r²SCAN, quasi-harmonic to first order gives antiperovskite Lu3AlC (space group Pm-3m, cubic) a mean linear thermal expansion at 300 K by r2SCAN of 7.37 10⁻⁶/K, a mean linear thermal expansion from 300 to 1000 K by r2SCAN of 8.0 10⁻⁶/K, a mean Grüneisen parameter at 300 K by r2SCAN of 1.16 and a thermal pressure coefficient at 300 K by r2SCAN of 2.06 MPa/K.